{"compound": "orthorhombic MnPtCoNi5", "space_group": "Pmmm, no. 47", "method": "DFT-PBEsol", "cell volume per atom [Å3/atom]": 11.3}
{"compound": "monoclinic Nb5Ti3N8", "space_group": "P2/m, no. 10", "system": "uniaxial strain ∥ [010]: -2%", "method": "DFT-PBEsol", "remark": "doubtful: the average over energy may be far from the value at the Fermi level itself, and can even change the other way", "density of states within about 0.4 eV of the Fermi energy [states/eV per atom]": 0.444}
{"compound": "tetragonal ZrV2N3", "space_group": "I4/mmm, no. 139", "method": "DFT (LDA)", "remark": "doubtful: it includes the strain energy of another functional's geometry", "formation energy per atom [eV per atom]": -1.78}
{"compound": "rhombohedral Li2BiSbO6", "space_group": "R3, no. 146", "method": "DFT (r2SCAN)", "hole effective mass (harmonic mean over directions) [m_e]": 2.107}
{"compound": "trigonal CoCuSn2", "space_group": "P-3m1, no. 164", "system": "-1.6% isotropic strain within the (11-20) plane", "method": "DFT-PBE", "density of states within about 0.2 eV of the Fermi energy [states/eV per atom]": 0.611, "⟨vF⟩ [10⁵ m/s]": 5.660, "strain energy per atom [meV per atom]": 4.013, "mean in-plane normal stress in the tension-positive convention [GPa]": -2.308}
{"compound": "cubic ordered Ba0.75Ca0.25Br2", "space_group": "Pm-3m, no. 221", "method": "DFT-PBE", "frequency of the lowest Γ-point optical mode (negative values denote imaginary frequencies) [cm⁻¹]": -32.86, "mean high-frequency relative permittivity": 3.318, "directionally averaged long-wavelength refractive index": 1.821, "birefringence (ne − no)": 0.000}
{"compound": "AlPO4 tridymite", "space_group": "P63mc, no. 186", "system": "+2.4% isotropic strain within the (0001) plane", "method": "DFT-PBE", "strain perpendicular to the (0001) plane [%]": -1.863}
{"compound": "NiCoIn", "space_group": "P63/mmc", "system": "at 16 GPa", "method": "DFT-PBE", "density of states within about 0.2 eV of the Fermi energy [states/eV per atom]": 1.015, "spin polarization P close to the Fermi level [%]": -16.32}
{"compound": "monoclinic Li2GaAlO4", "space_group": "C2/m, no. 12", "method": "DFT (LDA)", "cell volume per atom [Å3/atom]": 8.2}
{"compound": "tetragonal Bi2Se", "space_group": "I41/amd, no. 141", "system": "uniaxial strain ∥ [001]: +1%", "method": "DFT-PBEsol", "remark": "doubtful", "density of states within about 0.2 eV of the Fermi energy [states/eV per atom]": 0.425}
{"compound": "beta-Fe2PO5", "system": "uniaxial strain ∥ [110]: -0.5%", "method": "PET-OMat-S (machine-learned potential)", "strain energy per atom [meV per atom]": 0.168, "σ_uniaxial (tensile > 0) [GPa]": -0.894}
{"compound": "trigonal Ba3Sn2RuO9", "space_group": "P-3m1, no. 164", "method": "DFT-PBE", "remark": "doubtful: it includes the strain energy of another functional's geometry", "formation energy per atom [eV per atom]": -1.98}
{"compound": "tetragonal Ba2YBiO6", "space_group": "P4/mmm, no. 123", "method": "MACE-MPA-0+D3(BJ) (machine-learned potential)", "G_Hill [GPa]": 65.48, "Young's modulus (Voigt–Reuss–Hill average) [GPa]": 164.5, "C11 [GPa]": 196.9, "C12 [GPa]": 95.87, "C13 [GPa]": 49.74, "C33 [GPa]": 227.4}
{"compound": "TaNbN2", "space_group": "Imm2", "system": "+3% uniaxial strain along [001]", "method": "DFT-PBE", "remark": "doubtful", "density of states within about 0.2 eV of the Fermi energy [states/eV per atom]": 0.065}
{"compound": "rhombohedral Li7VO6", "space_group": "R3, no. 146", "method": "PBE+U", "formation energy per atom [eV per atom]": -2.24}
{"compound": "rhombohedral Mg3Cd4O7", "space_group": "R3m, no. 160", "system": "in the unit cell of Mg3Zn4O7", "method": "PBE+D3", "calculated electronic band gap [eV]": 0.00}